HfWN2 [P3m1] by SevenNet-0 (machine-learned potential) => enthalpy of formation -0.83 eV per atom
Al$_{2}$Pt [Fm$\bar{3}$m], at the lattice parameters of PtIn$_{2}$ by PET-MAD-S 1.6 (machine-learned potential) (remark: without LO-TO splitting) => ω$_{max}$(Γ) 169 1/cm
VMoC$_{2}$ [Pmma], (010) plane strained biaxially by +1.5% by PBE => maximum first-shell V–neighbour separation r$_{max}$ 2.163 Å, ε$_{⊥}$ (normal to the (010) plane) -0.938 %
Ge$_{4}$SSe$_{2}$Te [Pm] by LDA => hole conductivity effective mass (directional harmonic mean) 0.259 mₑ
Ga$_{6}$Ni$_{2}$B$_{4}$O$_{17}$ [Cm] by PBE+U => max. atomic spin moment m$_{s}$ 1.800 Bohr magnetons
Na3NbO8 [I-42m] by SevenNet-0 (machine-learned potential) => lowest zone-center optical phonon frequency (negative if imaginary) -55.50 1/cm
Al$_{2}$AsSb [P3m1] by LDA => lowest zone-center optical phonon frequency (negative if imaginary) 40.42 1/cm
SnSiGe$_{2}$ [R3m], (0001) plane strained biaxially by -1% by PBE => V/N 25.7 Å³ per atom